Computed values

learned potential, on a structure that it relaxed and DFT didn't run on B33 ZrAl(010) finished: CO adsorption energy from a machine learning potential (structure relaxed with that potential, not DFT) = -2.14 eV